DFT results

Within r²SCAN, CdTe, doped with 10^16.8 cm⁻³ P, grown at 480 °C with anion share 0.3 (remark: in holes, at the solubility limit) is found to have a log10 doping limit (cm⁻³) of 18.39.